First-principles data

Crystal, Space group, System, Method, Remark, Result, measured
orthorhombic Mg₂Hg, Pnma, "(100) surface, 6.1 Å thick", r²SCAN, doubtful: it includes the strain energy of another functional's geometry, surface energy 0.7 J/m2, -
monoclinic ordered Sb₂S₀.₅Se₀.₅Te₂, Pm, "freestanding sheet, 2-layer-thick film", PBE+D3(BJ), -, mean distance to the nearest neighbour 2.901 Å; height between the outermost atoms 17.07 Å; mean spacing of the layers 9.770 Å, -
orthorhombic NbWSi₄, Cmmm, "(100) surface, 4.6 Å thick", vdW-DF-cx, doubtful, density of states within about 0.2 eV of the Fermi level 0.709 states/eV per atom, -
layered hexagonal AlN, P63/mmc, "(11-20) surface, 6.6 Å film", LDA, -, electron affinity 3.0 eV, "AlN (wurtzite, P63mc): electron affinity = 1.9 eV (298 K)"
molybdenum, -, "(111)-oriented film, thickness of about 8 Å, with substitution of the outermost Mo by Fe", PBEsol, -, density of states within about 0.2 eV of the Fermi level 0.732 states/eV per atom; spin polarisation near the Fermi level -12.26 %; largest spin moment on one atom 2.251 μB, -
tetragonal NaPd₃, I4/mmm, "(100) surface, 7.9 Å thick", PET-OMat-S (machine-learned potential), -, surface energy 0.8 J/m2, -
hexagonal manganese diboride, P6/mmm, "zirconium substituting for manganese, 1/8 substitution", PBEsol, -, density of states within about 0.4 eV of the Fermi level 0.345 states/eV per atom; spin polarisation near the Fermi level -3.83 %; net spin moment of the cell 2.679 μB; largest spin moment on one atom 2.170 μB, -
hexagonal Ti₃MnO₈, P6₃mc, "neutral manganese antisite on the titanium site, 24 atoms per supercell", mBJ, -, net spin moment of the cell 9 μB; largest spin moment on one atom 2.680 μB, -
skippenite (Bi₂Se₂Te), R3̄m, "freestanding sheet, 1L", PBEsol, -, ionization energy 5.7 eV, -
trigonal ordered Ga₀.₈₇₅Al₀.₁₂₅P, P3m1, -, r²SCAN, -, computed widest gap near the Fermi level 1.777 eV; computed gap between filled and empty levels 1.777 eV, -
Hg2ZnTe3, -, "(010) film, about 13 Å thick ({110} on the underlying cubic axes), with Se for the outermost Te", HSE06@PBE, -, computed band gap 1.1 eV, -
orthorhombic SnPb₂SiCGe₃, Amm2, -, PBEsol, -, volume 25 Å³/atom, -